rVV10 predicts that triclinic C$_{4}$H$_{9}$NO$_{2}$Se (space group P$\bar{1}$) has a calculated minimum direct band gap of 3.719 eV.

hybrid DFT (HSE06) predicts that alpha-quartz GeO$_{2}$ (-1% uniaxial strain along [0001]) has a calculated minimum direct band gap of 5.642 eV. In experiments on unstrained GeO2 (hexagonal, quartz type, P3121), the band gap is 6.6 eV.